- Si(100)-(2×1), with one F on each dimer atom, one impact of a neutral 25 eV Kr atom, incident along the normal, aimed at a point 0.1 Å from the highest Si atom, on a line that passes 0.59 Å from F 1.5 Å above the top and 0.10 Å from Si at the top, slab at 0 K, depths below the host's highest atom, negative above it: r2SCAN molecular dynamics (remark: one trajectory, not a mean) distance from the projectile to the nearest atom at 1.3 fs 3.36 Å, distance from the projectile to the nearest atom at 9.8 fs 2.72 Å, distance from the projectile to the nearest atom at 18.5 fs 2.13 Å, distance from the projectile to the nearest atom at 27.9 fs 1.80 Å, distance from the projectile to the nearest atom at 40.4 fs 2.37 Å, distance from the projectile to the nearest atom at 54.2 fs 2.36 Å
- hydroxylated monoclinic HfO2(001), with 7.6 bridging OH per nm², after adding 7.6 HF per nm², one impact of a neutral 50 eV Ar atom, incident along the normal, aimed at a point 0.1 Å from the highest Hf atom, on a line that passes 0.70 Å from F at the top and 1.99 Å from H at the top, slab at 0 K, depths below the host's highest atom, negative above it: r2SCAN molecular dynamics (remark: one trajectory, not a mean) distance from the projectile to the nearest atom at 26.4 fs 1.86 Å, distance from the projectile to the nearest atom at 41.7 fs 2.16 Å, distance from the projectile to the nearest atom at 66.4 fs 2.28 Å, distance from the projectile to the nearest atom at 91 fs 2.35 Å, distance from the projectile to the nearest atom at 112.7 fs 3.26 Å, distance from the projectile to the nearest atom at 134.3 fs 3.15 Å